Calculated properties

Q: What does VASP (PBE) give for 3C-GaInN₂ (20 µm thick, doping 5e15 cm⁻³)?
A: The breakdown voltage is 32.7 V, the log10 of the tunneling current density at breakdown is 3.29 A/cm², the electron drift velocity at the onset of breakdown is 3.75 10⁷ cm/s and the threshold energy for hole-initiated impact ionization is 1.20 eV.

Task: estimate the VASP (PBE) result for a 0.7 µm GaP film with a doping density of 1 × 10^15 cm^-3.
Answer: breakdown voltage 30.4 V, electron drift velocity at the onset of breakdown 0.726 10⁷ cm/s and field at which the hole impact ionization coefficient reaches 10⁴ cm⁻¹ 0.376 MV/cm

Q: What does VASP (PBE) give for 2H-GaN (thickness 4 µm, doping 4e15 cm⁻³)?
A: The breakdown voltage is 669 V, the maximum electric field at breakdown is 1.83 MV/cm, the log10 of the tunneling current density at breakdown is -2.50 A/cm², the field at which the electron ionization coefficient α equals 10⁴ cm⁻¹ is 2.46 MV/cm and the electron drift velocity at the onset of breakdown is 1.14 10⁷ cm/s.

Q: What does VASP (PBE) give for 10 µm of 2H-BN, doped to 5e16 cm⁻³?
A: The breakdown voltage is 1510 V, the field at which the electron ionization coefficient α equals 10⁴ cm⁻¹ is 8.79 MV/cm and the threshold energy for hole-initiated impact ionization is 7.24 eV.

Q: What does PBE bands corrected to HSE06 with PBE electron-phonon scattering, in energy-diffusion and device equations give for 20 um 3C-C with 2E15/cm3 doping?
A: The breakdown voltage is 3640 V and the maximum electric field at breakdown is 2.45 MV/cm.

Task: estimate the Quantum ESPRESSO (PBE) result for 20 µm of 2H-AlGaN2, doped to 4e15 cm⁻³.
Answer: breakdown voltage 3940 V, log10 of the tunneling current density at breakdown -5.96 A/cm², field at which the electron ionization coefficient α equals 10⁴ cm⁻¹ 4.31 MV/cm and threshold energy for hole-initiated impact ionization 3.90 eV

Task: estimate the diode avalanche simulation with ionisation coefficients from HSE06-matched PBE bands and PBE phonons result for a 0.5 µm Ga₄AsP₃ film with a doping density of 1 × 10^15 cm^-3.
Answer: breakdown voltage 26.2 V

Task: estimate the VASP (PBE) result for 3C-Ga₃InN₄ (20 µm thick, doping 5e15 cm⁻³).
Answer: breakdown voltage 165 V, log10 of the tunneling current density at breakdown -4.93 A/cm², electron drift velocity at the onset of breakdown 1.89 10⁷ cm/s and threshold energy for hole-initiated impact ionization 1.82 eV

Task: estimate the VASP (PBE) result for a 0.7 µm Al₃InAs₄ film with a doping density of 1 × 10^15 cm^-3.
Answer: breakdown voltage 30.7 V, log10 of the tunneling current density at breakdown -10.6 A/cm², electron ionization threshold Eth 2.66 eV and field at which the hole impact ionization coefficient reaches 10⁴ cm⁻¹ 0.480 MV/cm

Q: What does PBE bands corrected to HSE06 with PBE electron-phonon scattering, in energy-diffusion and device equations give for 10 µm of 3C-SiC, doped to 7e15 cm⁻³?
A: The breakdown voltage is 622 V.

Task: estimate the PBE bands corrected to HSE06 with PBE electron-phonon scattering, in energy-diffusion and device equations result for 3C-Al₃GaN₄ (10 µm thick, doping 2e15 cm⁻³).
Answer: breakdown voltage 2740 V

Task: estimate the VASP (mBJ) result for 0.7 µm of Al3InP4, doped to 1e15 cm⁻³.
Answer: breakdown voltage 53.2 V and electron ionization threshold Eth 3.56 eV

Task: estimate the VASP (mBJ) result for a 1.5 µm GeSi film with a doping density of 1 × 10^15 cm^-3.
Answer: breakdown voltage 42.7 V, electron drift velocity at the onset of breakdown 0.780 10⁷ cm/s and field at which the hole impact ionization coefficient reaches 10⁴ cm⁻¹ 0.316 MV/cm

Q: What does VASP (mBJ) give for Ga₂AsP (thickness 1.4 µm, doping 1.5e16 cm⁻³)?
A: The breakdown voltage is 59.6 V and the electron ionization threshold Eth is 3.16 eV.

Q: What does VASP (mBJ) give for InP (thickness 1 µm, doping 3e16 cm⁻³)?
A: The breakdown voltage is 46.0 V, the log10 of the tunneling current density at breakdown is -13.3 A/cm² and the field at which the hole impact ionization coefficient reaches 10⁴ cm⁻¹ is 0.437 MV/cm.

Task: estimate the VASP (PBE) result for a 0.5 µm (GeSi)(Si) film with a doping density of 2 × 10^15 cm^-3.
Answer: breakdown voltage 14.0 V, electron ionization threshold Eth 2.02 eV and electron drift velocity at the onset of breakdown 0.912 10⁷ cm/s